Simulation summary

DFT-HSE06 gives orthorhombic LaAuSe2 (space group Pbcm) a calculated smallest direct gap of 1.97 eV, a calculated Eg^SOC of 1.77 eV and a calculated smallest direct gap including spin–orbit coupling (SOC) of 1.93 eV.
DFT-r2SCAN gives La3Al2Si4 (space group C2/m) a real part of the relative permittivity at 633 nm of 2.0 and a dielectric loss factor ε″ at 633 nm wavelength of 22.
DFT-r2SCAN gives monoclinic HfAu8Zn2 (space group C2/m) an average QTAIM charge of Hf of 1.96 e, an average QTAIM charge of Au of -0.41 e and an average QTAIM charge of Zn of 0.66 e.
r²SCAN+rVV10 gives monoclinic Rb2Pb3Cl8 (space group C2/m) an average QTAIM charge of Rb of 0.88 e, an average QTAIM charge of Pb of 1.33 e and an average QTAIM charge of Cl of -0.72 e.
DFT-r2SCAN predicts that Na3PbIn3O8 (space group R-3m) has an electric field gradient Vzz at Na of 0.37 ×10²¹ V/m², a Na quadrupolar asymmetry parameter ηQ of 0.75, a magnitude of the Na quadrupole coupling constant of 0.939 MHz, a highest NQR transition frequency for Na of 0.512 MHz, an electric field gradient Vzz at Pb of 13.0 ×10²¹ V/m² and a Pb quadrupolar asymmetry parameter ηQ of 0.00.
DFT-r2SCAN gives Zr6O (space group P-31m) a CIELAB lightness L* of 81, an a* (CIELAB colour) of 0.00, a CIE b* of 1 and a CIELAB chroma of 1.
DFT-r2SCAN gives tetragonal AgVF6 (space group P4_2/mcm) a splitting of the top two valence bands of 0.07 eV.
r²SCAN+rVV10 predicts that La4AuTe2Se (space group P2/m) has an enthalpy of formation of -1.68 eV per atom.
DFT-r2SCAN gives tetragonal Ba2InGa4Sn3 (space group P-4m2) a magnitude of the In quadrupole coupling constant of 161 MHz and a highest NQR transition frequency for In of 26.9 MHz.
DFT-r2SCAN gives tetragonal BaMgCuAs2 (space group I-4m2) a C11 of 100 GPa, a C12 of 27.6 GPa, a C13 of 43.3 GPa, a C33 of 53.4 GPa, a C44 of 28.8 GPa and a C66 of 26.3 GPa.
DFT-r2SCAN gives tetragonal LaNi2SbAs (space group P4/nmm) an average atomic basin volume of lanthanum from Bader analysis of 21.2 Å³, an average atomic basin volume of nickel from Bader analysis of 14.3 Å³, an average atomic basin volume of antimony from Bader analysis of 24.6 Å³ and an average atomic basin volume of arsenic from Bader analysis of 19.2 Å³.
r²SCAN+U predicts that monoclinic PuO2(SO4) (plutonyl(VI) sulfate) (space group P2_1/c) has an O 2p orbital occupancy per atom of 4.6 and a centre of gravity of the occupied O 2p states with respect to the top of the valence band of -2.71 eV.
r²SCAN+rVV10 predicts that monoclinic La4SnSbTe2 (space group P2/m) has a D(EF) of 0.30 per eV per atom.
r²SCAN+rVV10 predicts that CrSnSe3 (space group P21/m) has an electric field gradient Vzz at Cr of -0.60 ×10²¹ V/m², a Cr quadrupolar asymmetry parameter ηQ of 0.55, a magnitude of the Cr quadrupole coupling constant of 2.18 MHz, a highest NQR transition frequency for Cr of 1.14 MHz, an electric field gradient Vzz at Sn of -4.48 ×10²¹ V/m² and a Sn quadrupolar asymmetry parameter ηQ of 0.57.
DFT-r2SCAN gives NbV4Sn (space group F-43m) a Curie point Tc of 11 K, a magnetic transition temperature from mean-field theory (MFT) of 17 K, a Curie–Weiss temperature of 17 K and an energy width of the spin-wave spectrum of 68 meV.
DFT-HSE06 predicts that Ca2MnBr6 (space group P-31m) has a calculated smallest direct gap of 5.09 eV.